{"formula": "BaNi2HfO6", "sg": "Pm", "xc": "r2SCAN+U", "average volume per atom [Å³/atom]": 12.7}
{"formula": "Na₂CdTe₂", "sg": "#72", "xc": "r2SCAN+rVV10", "average volume per atom [Å³/atom]": 30.7}
{"formula": "1T-SiTe2", "sg": "P-3m1", "xc": "r2SCAN+D4", "average volume per atom [Å³/atom]": 28.1}
{"formula": "BiNb₂O₇", "sg": "#14", "xc": "r2SCAN+rVV10", "average volume per atom [Å³/atom]": 13.4}
{"formula": "MoSi₃", "sg": "#2", "xc": "r2SCAN", "average volume per atom [Å³/atom]": 15.1}
{"formula": "Pd₃Ge₂O₅", "sg": "#31", "xc": "r2SCAN", "average volume per atom [Å³/atom]": 11.1}
{"formula": "Sr6Ge", "sg": "P4/nmm", "xc": "r2SCAN", "average volume per atom [Å³/atom]": 50.0}
{"formula": "AlCrO₂", "sg": "#166", "xc": "HSE06", "average volume per atom [Å³/atom]": 10.5}